Within HSE06, N_{i} in alpha-quartz O2Si (N↑ − N↓ equivalent to 0 μB at q = +1 and 1 μB at q = 0) (remark: such barriers missed their lab check, and real ones can be far lower) is found to have a Marcus electron-capture barrier, q = +1 of 2.44 eV, a classical hole trapping barrier from configuration-coordinate potential energy curves, defect charge 0 before capture of 0.12 eV and a non-radiative hole-capture barrier by Marcus theory, starting from charge state 0 of 0.08 eV. An O atom (bonded to 1 In, 1 Ga and 1 Zn; 2.88 Å from the defect) at an O vacancy holding one H (charge +1; as H on metal; the missing O was bonded to 2 In, 1 Ga and 1 Zn; nearest metals Ga at 2.0 Å, In at 2.3 Å, Zn at 2.3 Å, In at 2.4 Å and Zn at 3.3 Å) in amorphous InGaZnO4 was studied in r2SCAN (remark: not checked against measurements; a learned potential made the glass; without the cell's charged background, about 0.2 eV higher per unit of positive charge; with the core hole its sign may differ), where its initial-state O 1s core-level shift (CLS) from the mean O binding energy in the defect-free film equals -0.42 eV and its ΔEB(O 1s, initial state) with respect to the same site in the defect-free cell equals 0.25 eV. Tricarbonyl(trimethylenemethane)ruthenium adsorbed on a full inhibitor layer of ethanethiol (bound by EtSH → C2H5S* + ½ H2; 6.3 per nm²), less one molecule per cell, on clean Ru(0001) surface (surface cell area 1.57 nm², p = 10 Pa) was studied in transition-state theory on rev-vdW-DF2//r2SCAN+rVV10 (remark: not checked against measurements; with estimated vibrations), where its lg θeq for molecular adsorption at 250 °C, with no reactions considered equals -10.8.